Simulation summary

monoclinic Sn2S3Te in C2/m, #12, free-standing 2D crystal, 2-layer slab / HSE03 / ionization potential: 6.3 eV
tetragonal Y2Ti2O5S2 in I4/mmm, #139, (101)-oriented surface, 11.1 Å thin film / HSE06 / ionization potential: 5.4 eV
CuF3, O_F in a sheet, 1 out of 24 / HISS (remark: doubtful) / ionization potential: 12.2 eV
monoclinic CsTiTe2 in C2/c, #15, (001)-oriented surface, 8.8 Å thin film / HSE06 / ionization potential: 5.2 eV
trigonal Sn2PtSe6 in P-31m, #162, free-standing 2D crystal, 1-layer / HSE06 / ionization potential: 6.6 eV
Cu2SnCl6, neutral V_Cu in a sheet, cell size N_atoms = 36 / HSE12s (remark: doubtful) / ionization potential: 6.9 eV
rhombohedral MnC2O6 in R-3, #148, free-standing 2D crystal, 2-layer slab / rVV10 / ionization potential: 7.8 eV
monoclinic Ge5S2SeTe2 in Cm, #8, (010)-oriented surface, 5.9 Å thin film / HISS / ionization potential: 5.1 eV
triclinic CaNbO4 in P-1, #2, (110)-oriented surface, 11.2 Å thin film / TASK / ionization potential: 6.0 eV
orthorhombic MgCd2STe2 in Imm2, #44, (010)-oriented surface, 19.9 Å thin film / HSE06 / ionization potential: 6.0 eV
orthorhombic BaCaSi in Pnma, #62, (010)-oriented surface, 12.5 Å thin film / r2SCAN / ionization potential: 2.8 eV
Fr2Se, film, in (110) orientation,, thickness ≈ 15 Å / HSE12 / ionization potential: 3.6 eV
BeZn2Te3, film, in (100) orientation,, slab thickness ca. 8 Å, Miller indices {110} referred to the underlying cubic lattice / PBEsol+D3 / ionization potential: 5.2 eV
monoclinic HfSnSe4 in P2_1/m, #11, free-standing 2D crystal, 1-layer / HSE06+D3 / ionization potential: 6.4 eV
rhombohedral KBiSe2 in R3m, #160, (11-20)-oriented surface, 8.4 Å thin film / BLYP / ionization potential: 4.3 eV
Cd4HgS4Te in Imm2, (100) surface, 6.4 Å film / HSE06 / ionization potential: 5.6 eV
MgCd4S2Te3 in R3m, (11-20) surface, 4.4 Å film / HSE06 / ionization potential: 6.2 eV
YCoSn in Pnma, (100) surface, 3.6 Å film / HSE06 / ionization potential: 3.6 eV
Cu2CrSe4, free-standing 2D crystal / LDA / ionization potential: 5.1 eV
orthorhombic InGaSSe in Pmn2_1, #31, (110)-oriented surface, 11.8 Å thin film / HSEsol (remark: doubtful: the cells may differ in a second way, such as a distortion that only some of them made, so their differences needn't come from the stated change) / ionization potential: 5.9 eV
tetragonal Li2O in P4_2/mnm, #136, (001)-oriented surface, 9.2 Å thin film / r2SCAN / ionization potential: 5.0 eV
rhombohedral NaYTl2Cl6 in R-3, #148, (11-20)-oriented surface, 15.0 Å thin film / HSE06 / ionization potential: 7.6 eV
orthorhombic Rb2AgVSe4 in Fddd, #70, (100)-oriented surface, 5.9 Å thin film / r2SCAN / ionization potential: 3.9 eV
SnZnSSe in P3m1, sheet, 1 layer / r²SCAN+rVV10 (remark: doubtful) / ionization potential: 5.8 eV